Calculated properties

Q: What does GGA-PBEsol give for CsNaGe2F6 (Pm)?
A: The volume per atom is 23.2 Å^3/atom.